| Crystal | System | Functional | Remark | Mean F-Al ICOHP (added F bonded to 1 Al) [eV] | Mean F-Al bond order ICOBI (added F bonded to 1 Al) |
|---|---|---|---|---|---|
| AlN(10-10), with one NH2 on each top Al and one H on each top N, after adsorbing 8.6 HF per nm² | 0.93 nm² cell | r2SCAN+rVV10 | a rebuilt layer, which a real surface needn't reach; from a provisional projection | -6.77 | 0.52 |